Fe3Pd4Cu intermetallic (No. 123); r2SCAN meta-GGA; maximum ρλ over the transport axes 14.1 ×10⁻¹⁶ Ω m²; transport spin polarization 48 %